With LAK with a full core hole on r²SCAN geometries, we obtain for an O atom (neighbours Ga at 1.90 Å (which has 4 O), Zn at 2.03 Å (4 O), Zn at 2.05 Å (4 O), Zn at 2.08 Å (4 O)) in low-density non-crystalline InGaZnO4 (mass density 5.53 g/cm³) (non-defective cell, melt-quench realization 3, spectrum broadened by 1 eV, photon energies calibrated using the experimental ZnO peak) (remark: such values missed their lab check; a learned potential made the glass) a X-ray absorption onset E_onset at the O K edge (0.25 Mb criterion) of 532.23 eV, a centroid energy of the O K-edge absorption spectrum between 528 and 548 eV of 538.54 eV, an O K-edge XANES peak energy (peak 1 of 2) of 533.6 eV and an energy of the 2nd of 2 maxima in the oxygen K-edge X-ray absorption spectrum of 539.5 eV.